PBE0-D3(BJ)/SMD//B3LYP-D4 predicts that the formation of Hf(OH)₃(NH₂) and Hf(OH)₄ from H₂O and Hf(OH)₃(NHHf(OH)₃) in an aqueous medium (pure water as a continuum only, non-dissociated solutes at 1 mol/L) (remark: checked against only a few measurements) has a change in Gibbs energy on reaction at 25 °C of -59.8 kJ mol⁻¹.
PBE0-D3(BJ)/SMD//B3LYP-D4 gives H₂O + Si(OH)₃(CH₂F) → CH₃F + Si(OH)₄ (in water) (pure water as a continuum only, non-dissociated solutes at 1 mol/L) (remark: checked against only a few measurements) a change in Gibbs energy on reaction at 25 °C of -117.6 kJ mol⁻¹.
r2SCAN-D4/SMD//B3LYP-D4 predicts that the formation of Si(OH)₂(NH₂)(OOH) and SiH₃(NHSiH₃) from Si(OH)₂(NH₂)(N(SiH₃)₂) and H₂O₂ in aqueous solution (pure water as a continuum only, non-dissociated solutes at 1 mol/L) (remark: checked against only a few measurements) has a change in Gibbs energy on reaction at 25 °C of -26.3 kJ mol⁻¹.
r2SCAN-D4/SMD//B3LYP-D4 predicts that the aqueous reaction H2O + Cd(OH)(SeH)(H2O)2 → Cd(OH)2(H2O)2 + SeH2 (undissociated molecules at 1 mol/L in pure water, no explicit solvent) (remark: checked against only a few measurements) has a change in Gibbs energy on reaction at 25 °C of 85.1 kJ mol⁻¹.
ωB97M-V/C-PCM//B3LYP-D4 predicts that the aqueous-phase reaction between SiF(OH)₂(CH₃) and H₃PO₄ giving SiF(OH)₂(OP(O)(OH)₂) and CH₄ (pure water as a continuum only, non-dissociated solutes at 1 mol/L) (remark: checked against only a few measurements) has a change in Gibbs energy on reaction at 25 °C of -88.0 kJ mol⁻¹.
r2SCAN-D4/SMD//B3LYP-D4 predicts that the formation of Ta(O)(OH)₂(NH₂) and Ta(O)(OH)₂(OOH) from H₂O₂ and Ta(O)(OH)₂(NHTa(O)(OH)₂) in an aqueous medium (pure water as a continuum only, non-dissociated solutes at 1 mol/L) (remark: checked against only a few measurements) has a change in Gibbs energy on reaction at 25 °C of -38.4 kJ mol⁻¹.
LC-ωPBE-D3(BJ)/SMD//B3LYP-D4 predicts that HF + SiF₃(SiF₃) → SiHF₃ + SiF₄ (in water) (pure water as a continuum only, non-dissociated solutes at 1 mol/L) (remark: checked against only a few measurements; the continuum hydrates HF too weakly) has a change in Gibbs energy on reaction at 25 °C of -150.9 kJ mol⁻¹.
ωB97M-V/C-PCM//B3LYP-D4 predicts that S(O)₂(OH)(OOH) + SiH(OH)₂(SiH₃) → H₂SO₄ + SiH(OH)₂(OSiH₃) (in water) (pure water as a continuum only, non-dissociated solutes at 1 mol/L) (remark: checked against only a few measurements) has a change in Gibbs energy on reaction at 25 °C of -572.7 kJ mol⁻¹.